DFT results

We ran harmonic transition-state theory on r²SCAN+rVV10//rev-vdW-DF2 on CH3CH* → CH3* + CH* on Ru(10-11) (remark: the same calculation in rev-vdW-DF2 missed its lab check on barriers) and found that its log10 of the forward rate constant in s⁻¹ (200 °C) is 2.6, its log10 of the forward rate constant in s⁻¹ (300 °C) is 4.4, its log10 of the forward rate constant in s⁻¹ (400 °C) is 5.7 and its log10 of the backward rate constant in s⁻¹ (300 °C, per site at unit coverages) is -5.6. When the surface step CH3CH2C(O)CCCHCHCH* + O* → CH3CH2C(O)CCCHCHC* + OH* on the (321) face of molybdenum is calculated with harmonic transition-state theory on rev-vdW-DF2 (remark: this method missed its lab check on barriers), the log10 of the forward rate constant in s⁻¹ (200 °C, per site at unit coverages) is -0.8, the log10 of the forward rate constant in s⁻¹ (300 °C, per site at unit coverages) is 1.7, the log10 of the forward rate constant in s⁻¹ (400 °C, per site at unit coverages) is 3.4 and the log10 of the backward rate constant in s⁻¹ (300 °C, per site at unit coverages) is 3.6. When the surface reaction BH(ads) → B(ads) + H(ads) on Rh(111) is calculated with harmonic transition-state theory on RPBE//rev-vdW-DF2, the log10 of the forward rate constant in s⁻¹ (200 °C) is 7.1, the log10 of the forward rate constant in s⁻¹ (300 °C) is 8.2, the log10 of the forward rate constant in s⁻¹ (400 °C) is 8.9 and the log10 of the backward rate constant in s⁻¹ (300 °C, per site at unit coverages) is 10.5. We ran harmonic transition-state theory on rev-vdW-DF2 on the surface reaction CH2OH(ad) → CH2(ad) + OH(ad) on Si-terminated MoSi2(10-11) (hexagonal phase) (remark: this method missed its lab check on barriers; the surface itself rearranges) and found that its log10 of the forward rate constant in s⁻¹ (200 °C) is 6.2, its log10 of the forward rate constant in s⁻¹ (300 °C) is 7.5 and its log10 of the forward rate constant in s⁻¹ (400 °C) is 8.5. We ran harmonic transition-state theory on r²SCAN+rVV10//rev-vdW-DF2 on the surface reaction CHC(C)OH_ads → CHC(C)O_ads + H_ads on single-crystal Ir(211) (remark: the same calculation in rev-vdW-DF2 missed its lab check on barriers) and found that its log10 of the forward rate constant in s⁻¹ (200 °C) is 6.0, its log10 of the forward rate constant in s⁻¹ (300 °C) is 7.2, its log10 of the forward rate constant in s⁻¹ (400 °C) is 8.1 and its log10 of the backward rate constant in s⁻¹ (300 °C, per site at unit coverages) is 4.8. We ran harmonic transition-state theory on r²SCAN+rVV10//rev-vdW-DF2 on *SiFI2 → *SiI2 + *F on CoSi2(111) (Si-terminated) (remark: the same calculation in rev-vdW-DF2 missed its lab check on barriers) and found that its log10 of the forward rate constant in s⁻¹ (200 °C) is 7.1, its log10 of the forward rate constant in s⁻¹ (300 °C) is 8.1, its log10 of the forward rate constant in s⁻¹ (400 °C) is 8.8 and its log10 of the backward rate constant in s⁻¹ (300 °C, per site at unit coverages) is 9.0. When CH3CHCH3(a) → CH3CCH3(a) + H(a) on the Si-terminated (111) face of TiSi2, Strukturbericht C54 is calculated with harmonic transition-state theory on r²SCAN+rVV10//rev-vdW-DF2 (remark: the same calculation in rev-vdW-DF2 missed its lab check on barriers), the log10 of the forward rate constant in s⁻¹ (200 °C) is 3.9, the log10 of the forward rate constant in s⁻¹ (300 °C) is 5.4, the log10 of the forward rate constant in s⁻¹ (400 °C) is 6.5 and the log10 of the backward rate constant in s⁻¹ (300 °C, per site at unit coverages) is 10.3.